Simulation summary

Within r2SCAN, F substituting for O complexed with an O vacancy in cubic Sc2O3 (charge -3) (remark: leaves out electrons in basins with no nucleus) is found to have a Bader charge of Sc (one atom 4.1 Å from the defect's centre) of 1.91 e, a Bader charge of O (mean over 2 atoms 4.2 Å from the defect's centre) of -1.40 e, a Bader charge of Sc (one atom 4.4 Å from the defect's centre) of 1.86 e, a Bader charge of Sc (one atom 4.6 Å from the defect's centre) of 1.92 e, a Bader charge of Sc (one atom 5.4 Å from the defect's centre) of 1.87 e and a Bader charge of O (one atom 5.4 Å from the defect's centre) of -1.39 e.

Within r2SCAN, Ge substituting for Zr complexed with Sc substituting for Zr in monoclinic ZrO2 (charge -1, atom: Sc with 7 O at 2.03 to 2.67 Å, part of the defect) is found to have a Bader charge of Sc (ground state) of 2.10 e.

interstitially incorporated Sc in amorphous La2O3 (charge +3, mean over cells' lowest sites) was studied in r2SCAN (remark: a learned potential made the glass), where its Bader charge of Sc equals 2.05 e and its net spin moment equals 0.0 μB.

Sc substituting for Hf complexed with H at an interstitial site in ordered Hf0.5Zr0.5O2 (#7) (polar orthorhombic phase, Hf and Zr in alternate (001) planes, charge 0, atom: Sc with 7 O at 2.10 to 2.27 Å and 1 H at 2.37 Å, part of the defect) was studied in r2SCAN, where its Bader charge of Sc (ground state) equals 2.11 e.